Formula; Symmetry; Functional; ΔH_f [eV atom⁻¹]
monoclinic Mo2 S1 Te5 W1; Cm; r²SCAN+rVV10; -0.35